DFT results

| crystal | space group | case | functional | remark | WF [eV] | experimental value |
|---|---|---|---|---|---|---|
| face-centered cubic gold | - | (001) surface, thickness t = 10.2 Å | rSCAN | - | 5.08 | work function 5.47 eV (fcc, single crystal, (001) face) |
| calcium diantimonide | - | (010)-cut slab, ~9 Å thick | LDA | - | 3.99 | - |
| Bi2Sb2S3Te3 | - | Pb_Sb (6-fold site) in a sheet, 1 in every 4 substituted | HSE03 | doubtful | 6.17 | - |
| NbHfSe2Te2 | P2/m, #10 | atomically thin sheet, 1 monolayer | LDA | - | 4.92 | - |
| CaF2-type cobalt disilicide | - | (110) surface, thickness t = 7.5 Å | r²SCAN | - | 5.04 | CoSi2 (Fm-3m): work function 4.62 eV (polycrystal) |
| hcp manganese | P6_3/mmc, #194 | (0001) surface, thickness t = 16.1 Å | LDA | doubtful | 5.02 | Mn (α, I-43m): work function 3.83 eV |
| Sn3Se2S4 | - | Ga_Sn (site 1 of 2) in a sheet, 1 in every 12 substituted | r²SCAN | - | 6.80 | - |
| ScNbS2Se2 | C2/m, #12 | atomically thin sheet, 1 monolayer | LDA | - | 5.98 | - |
| GaSbTe3 | R3m, #160 | atomically thin sheet, 3 monolayers | r²SCAN | doubtful | 4.62 | - |
| B2 WMo | Pm-3m, #221 | (110) surface, thickness t = 17.9 Å | LDA | - | 4.96 | - |
| FeTi2S2Se2 | C2/m, #12 | (001) surface, thickness t = 5.2 Å | GGA-PBEsol | doubtful | 4.95 | - |
| Fe2SeS | - | atomically thin sheet | GGA-PBE | - | 4.49 | - |
| GaAl7 | R-3m | (11-20) surface, 5.5 Å film | LDA | - | 4.38 | - |
| tantalum | - | (110)-cut slab, about 9 Å thick, with molybdenum in place of the outermost tantalum | GGA-PBEsol | - | 4.47 | - |
| SnSi5C2 | Cm | (010) surface, 8.9 Å film | r²SCAN | - | 4.87 | - |
| Ag-Cu-In compound AgCuIn4 | I422, #97 | (100) surface, thickness t = 6.8 Å | GGA-PBEsol | - | 4.20 | - |